Simulation summary

Formula & System & Theory & Remark & Result \\
\hline
SiOCH, modeled as methylated amorphous SiO2 with 2.8 Si-CH3 and 1.4 OH per nm² & reaction O-H* + RuCp2 → O-Ru(C5H5)* + CpH (RuCp2 = bis(cyclopentadienyl)ruthenium) at a full inhibitor layer of bis(dimethylamino)dimethylsilane (bound by SiMe2(NMe2)2 + H* → SiC4H12N* + C2H7N; 0.7 per nm²), 1.45 nm² supercell & ωB97M-V//r2SCAN+rVV10 & not checked against measurements; one patch of a glass that a learned potential made; the slab may have a lower form & TS energy relative to separated reactants 2.18 eV; reaction barrier from the adsorbed state 2.87 eV; E_TS(inhibited) − E_TS(uninhibited), each at its best site 0.53 eV; reaction energy to the adsorbed products, relative to the separated reactants 1.25 eV; reaction energy between isolated reactants and isolated products 2.60 eV \\
amorphous InGaZnO4 with a low mass density of 5.53 g cm⁻³ & O atom (neighbours Ga at 1.82 Å (which has 3 O), Ga at 1.88 Å (3 O), Zn at 2.01 Å (4 O); 2.4 Å from the defect) at an O vacancy holding one H (charge 0; as H on metal; the missing O was bonded to 1 In and 2 Ga; nearest metals Ga at 1.6 Å, In at 2.1 Å, Ga at 2.4 Å, In at 3.5 Å and Zn at 3.5 Å) & HSE06 on r2SCAN geometries & a learned potential made the glass; this form is never the stable one in HSE06 & s-orbital spin population in the atom's PAW sphere 0.005 electrons; p-electron spin moment of the atom within its PAW sphere 0.053 electrons \\